Calculated properties

| compound | case | functional | remark | result |
|---|---|---|---|---|
| Br-Si(100)(2×1) with one Si-Br bond on each dimer atom | one impact of a neutral 25 eV Ar atom, incident along the normal, on a line that passes 0.93 Å from Br 2.1 Å above the top and 0.70 Å from Si at the top, slab at 0 K, depths below the host's highest atom, negative above it | r2SCAN molecular dynamics | one trajectory, not a mean | slab KE at t = 38.5 fs 11.42 eV; slab KE at t = 47.4 fs 11.90 eV; slab KE at t = 69.7 fs 12.36 eV; slab KE at t = 97.2 fs 16.67 eV; slab KE at t = 117.9 fs 13.04 eV; slab KE at t = 159.9 fs 9.60 eV |
| bare Pt(111) | one impact of a neutral 14.3 eV Xe atom, incident at 45° from the normal, on a line that passes 1.09 Å from Pt at the top and 1.00 Å from Pt at the top, slab at 0 K, depths below the host's highest atom, negative above it | r2SCAN molecular dynamics | one trajectory, not a mean | slab KE at t = 87.7 fs 2.10 eV; slab KE at t = 96.1 fs 4.56 eV; slab KE at t = 137.8 fs 3.36 eV; slab KE at t = 177.6 fs 2.71 eV; slab KE at t = 236.9 fs 2.38 eV; slab KE at t = 276.5 fs 2.07 eV |
| bare (110) face of W | one impact of a neutral 25 eV F atom, θ = 0° from the surface normal, impact parameter b = 0.87 Å (W, top layer) and 0.84 Å (W, depth 2.1 Å), T_slab = 0 K, depth = 0 at the topmost host atom, negative above | r2SCAN molecular dynamics | one trajectory, not a mean | slab KE at t = 0.5 fs 0.00 eV; slab KE at t = 4.3 fs 0.00 eV; slab KE at t = 8 fs 0.01 eV; slab KE at t = 11.8 fs 0.05 eV; slab KE at t = 13.8 fs 0.82 eV; slab KE at t = 17 fs 3.58 eV |